First-principles data

| Formula | Space group | Case | expt. | Functional | Remark | Enthalpy of formation [eV/atom] |
|---|---|---|---|---|---|---|
| tetragonal Sr2NbTiO6 | I4/m | - | - | r2SCAN meta-GGA | - | -3.31 |
| trigonal Mn6AgCu2O12 | P-3 | - | - | PBE+U | - | -1.58 |
| cubic FeCoMn2 | F-43m | - | - | r2SCAN meta-GGA | doubtful | 0.04 |
| monoclinic PtPd3Si4 | Pm | - | - | PET-OMat-S (machine-learned potential) | - | -0.57 |
| orthorhombic SrPbSn2O6 | Pmn21 | - | - | SevenNet-l3i5 (machine-learned potential) | - | -1.81 |
| HfSSe | - | nanosheet | - | r2SCAN+rVV10 | doubtful: it includes the strain energy of another functional's geometry | -1.65 |
| rhombohedral Ru2PtNi2Si10 | R3m | - | - | r2SCAN meta-GGA | - | -0.35 |
| rhombohedral KSe3Cl | R3m | - | - | MACE-MPA-0 (machine-learned potential) | - | -0.45 |
| tetragonal In2ScTiO6 | I4/m | - | - | MACE-MPA-0 (machine-learned potential) | - | -2.35 |
| trigonal W3ReS4Se4 | P3m1 | - | - | PET-OMAD-S (machine-learned potential) | doubtful: it includes the strain energy of another functional's geometry | -0.61 |
| AlF3 | Pm-3m | - | AlF3 (R-3c): formation enthalpy -1504 kJ/mol (298 K) | DFT (PBE) | - | -3.49 |
| orthorhombic TiTaRuAl | Pmmm | - | - | PET-OMat-S (machine-learned potential) | - | -0.37 |
| Ca7Ni4Sn13 | P4/m | - | - | DFT (PBE) | - | -0.50 |
| tetragonal Pb2ZrHfO6 | P4/mmm | - | - | DFT (PBE) | - | -2.48 |
| tetragonal LiCuS | P-42m | - | - | DFT (PBE) | - | -0.72 |
| Ta2O5 | Pbam | - | Ta2O5 (phase not stated): formation enthalpy -488.8 kcal/mol, or -3.028 eV/atom (298 K, combustion calorimetry) | DFT (PBE) | doubtful: it includes the strain energy of another functional's geometry | -2.78 |